ordered Ba0.5Ca1.5Ag in C2/m, #12 / r²SCAN / mean Bader basin volume (Ba) 33.0 Å³ / mean Bader basin volume (Ca) 24.5 Å³ / mean Bader basin volume (Ag) 52.4 Å³
RbAgCrO4 in P31c, #159 / r²SCAN / mean Bader basin volume (Rb) 26.7 Å³ / mean Bader basin volume (Ag) 22.1 Å³ / mean Bader basin volume (Cr) 7.3 Å³ / mean Bader basin volume (O) 16.9 Å³